Formula; Symmetry; Method; Result
Bi2GaO5; C2/c; r2SCAN; "shear modulus 34.5 GPa; Young's modulus 91.4 GPa; Poisson ratio 0.33; density 7.61 g/cm³; hydrostatic bulk modulus 83.8 GPa; universal anisotropy index 1.1"
MnAgZn2; No. 123; r2SCAN; volume 15.0 Å³/atom